HSE06-D3(BJ)//r2SCAN+rVV10 with a CCSD(T) cluster correction gives the reaction O-GaMe2* + AcOH → O-GaMe(OAc)* + CH4 (co-reactant's ligand exchange; following O-H* + GaMe3 → O-GaMe2* + CH4; the grafted Ga is bonded to one O and one OH of the surface) on (101) surface of α-cristobalite SiO2 with 4.9 Q³ silanols per nm² (simulation cell of area 1.63 nm²) (remark: not checked against measurements) an energy of the separated products relative to the separated reactants of -1.36 eV and a ΔE (separated reactants → adsorbed products, before desorption) of -1.18 eV.
binary-encounter-Bethe (BEB) theory on G0W0 levels//ωB97X-D3(BJ) gives gaseous ZnEtF (name: ethylfluorozinc) (remark: this method missed its lab check) a σ_max (total electron-impact ionization) of 9.88 Å².